Calculated properties

ordered Si2.5Ge0.5C2 [No. 44] by MACE-MPA-0 (machine-learned potential) -> E_f -0.01 eV atom⁻¹
Zn2HgCd3Te6 [No. 1] by PET-MAD-S 1.6 (machine-learned potential) -> E_f -0.52 eV atom⁻¹
ZrHf3S5Se3 [No. 8] by r2SCAN (remark: doubtful: it includes the strain energy of another functional's geometry) -> E_f -1.72 eV atom⁻¹
Zn2CdMgO4 [No. 6] by MS2 (remark: doubtful: it includes the strain energy of another functional's geometry) -> E_f -1.56 eV atom⁻¹